According to PET-OMat-S (machine-learned potential), Ni substituting for Pt (13-fold site) in Mg5Pt6Al in Immm (1 in 12) has a substitution energy of 1.23 eV.
According to DFT-PBEsol, an Al-on-Ga substitution (site 2 of 4) in Ga7NAs6 in I-4m2 (substitution level 1/14) has a substitution energy of -0.20 eV.
According to vdW-DF-cx, a Hf-on-Y substitution in YPdZn4 in F-43m (substitution level 1/4) (remark: doubtful: it includes the strain energy of another functional's geometry) has a substitution energy of 1.29 eV.
According to MACE-MPA-0 (machine-learned potential), an As-on-Ag substitution in L12 Ag3In (substitution level 1/24) has a substitution energy of 0.56 eV.
At the DFT-r2SCAN level, an As-on-S substitution in Ag3SbS2Se2 in C2 (substitution level 1/8) shows a substitution energy of 1.19 eV.
At the r²SCAN+rVV10 level, a Te-on-Se substitution (next to 3 Pt) in HfPtS2Se2 in P3m1 (substitution level 1/8) (remark: doubtful: it includes the strain energy of another functional's geometry) shows a substitution energy of 0.25 eV.
According to MACE-MPA-0 (machine-learned potential), a Br-on-Te substitution (2-fold site) in Al5Sb3Te3 in Pm (substitution level 1/9) has a substitution energy of -0.81 eV.
According to optB88-vdW, a Pt-on-Ir substitution in YIrSn in Pnma (substitution level 1/8) (remark: doubtful: it includes the strain energy of another functional's geometry) has a substitution energy of -0.81 eV.
According to DFT-HSE06, a Ge-on-P substitution (site 5 of 5) in InGa2B2P5 in R3m (substitution level 1/15) (remark: doubtful: it includes the strain energy of another functional's geometry) has a substitution energy of 1.66 eV.
According to DFT-PBEsol, a Cd-on-Mg substitution in Mg2Pd5Al in Pbam (substitution level 1/8) has a substitution energy of 0.93 eV.
According to DFT-PBEsol, an Ag-on-In substitution in LaInAl in P31m (substitution level 1/9) has a substitution energy of 0.38 eV.
According to DFT-r2SCAN, a Hf-on-W substitution in TaW2Mo2 in R-3m (substitution level 1/14) (remark: doubtful) has a substitution energy of 0.22 eV.